Calculated properties

r2SCAN+D3(BJ) run on Al1 As5 B1 Ga3 (Cm) finished: hole mass (harmonic mean over directions) = 0.170 m_e
DFT-LDA run on Al1 Si1 Te1 (R-3m) finished: hole mass (harmonic mean over directions) = 0.307 m_e
DFT (r2SCAN) run on ordered In0.25Al0.75P0.5Sb0.5 (R3m) finished: hole mass (harmonic mean over directions) = 0.250 m_e
DFT (r2SCAN) run on Cl4 F1 H1 La2 (C2/m) (remark: doubtful) finished: hole mass (harmonic mean over directions) = 4.022 m_e